First-principles data

r2SCAN gives the (011) surface plane of monoclinic BaRh2Si2 in P2_1/c, no. 14 a work function of 2.49 eV.